Computed values

hybrid DFT (HSE06) run on Hf4Ru8SnGe3 (hafnium ruthenium tin germanide) [Pm-3m] finished: calculated smallest direct gap = 0.509 eV